Simulation summary

amorphous SiO2 with 4.1 OH per nm², reaction O-H* + RuCp2 → O-Ru(C5H5)* + CpH (RuCp2 = bis(cyclopentadienyl)ruthenium) at a full inhibitor layer of trimethoxy(propyl)silane (bound by Si(nPr)(OMe)3 + H* → SiC5H13O2* + CH4O; 2.8 per nm²), 1.45 nm² cell
functional: HSE06-D3(BJ)//r2SCAN+rVV10
remark: not checked against measurements; from a constrained structure, not a true saddle; one patch of a glass that a learned potential made; the slab has a lower form
TS energy relative to separated reactants: 5.40 eV
surface reaction barrier starting from the adsorbed state: 5.95 eV
ΔETS, inhibited minus uninhibited surface, each at its best site: 4.63 eV

H-decorated O vacancy near the interface of amorphous Al2O3 on amorphous InGaZnO4, 2.0 Å from interface 1 on the amorphous Al2O3 side
functional: TASK
remark: one site in one model; the passivant doesn't stay bonded at the defect; includes a wider rearrangement of the stack; its depth differs with its charge; the same calculation in HSE06 missed its lab check
+3/+1 trap level above the valence band edge of amorphous InGaZnO4: 2.30 eV

monoclinic HfO2, nearest-neighbor N_O–F_O pair, charge -1, spin 1/2, on the O site with 4 Hf at a mean 2.20 Å and the O site with 3 Hf at a mean 2.08 Å, about C1 symmetry, nucleus: Hf with 7 O at 2.04 to 2.24 Å, 3.53 Å from the atom with the most spin
functional: DD-PBE0 on HSE06 geometries
site spin magnetisation (Voronoi-cell integration): 0.011 electrons

amorphous phase of In-Ga-Zn-O with 4:1:1 cation stoichiometry, Ga atom (bonded to 5 O at 1.90 to 2.07 Å), defect-free, melt-quenched sample 4
functional: LAK on r2SCAN geometries
remark: such values missed their lab check; a learned potential made the glass
nuclear quadrupole coupling constant C_Q of ⁷¹Ga: -11.6 MHz

amorphous In-Zn mixed oxide with a molar In-to-Zn ratio of 2:1, O atom (of a hydroxyl; neighbours Zn at 2.05 Å (which has 4 O), In at 2.21 Å (6 O), Zn at 2.30 Å (5 O); H at 0.996 Å; 1.0 Å from the defect) at interstitial H (charge +1; as a hydroxyl; nearest metals Zn at 2.4 Å, In at 2.7 Å, In at 2.7 Å, Zn at 2.8 Å and In at 2.9 Å)
functional: r2SCAN
remark: such values missed their lab check; a learned potential made the glass; includes a lasting rearrangement of the glass
¹⁷O C_Q: -4.35 MHz
asymmetry parameter η of the electric field gradient tensor: 0.54

Rh(CH2CHCH2)(CO)2* → Rh(CH2CHCH)(CO)2* + H* on Rh(211)
functional: optB88-vdW//rev-vdW-DF2
remark: the same calculation in rev-vdW-DF2 missed its lab check
activation energy from the adsorbed reactant: 0.41 eV
ETS − E(gas-phase reactant): -3.76 eV

N on O's site in amorphous In-Ga-Zn oxide (In:Ga:Zn = 2:2:1), at an O site originally bonded to Ga at 1.82 Å, Ga at 1.86 Å, Zn at 1.95 Å
functional: HISS
remark: a learned potential made the glass; not checked against measurements, and a related check on crystals missed; a single hole may be bound too weakly; one site in one model
effective U parameter (correlation energy): 1.25 eV

a 6-atom Cu cluster on Si0.5Ge0.5(100)-(2×1), with one H on each dimer atom, unreacted with the surface
functional: rev-vdW-DF2
remark: the same calculation in r2SCAN+rVV10 missed its lab check; a larger cell may hold a lower, longer shape; rests on an intact structure that is metastable against reacting with the surface; the flat form isn't level
energy of the heaped or upright form less the flat-lying form: -0.24 eV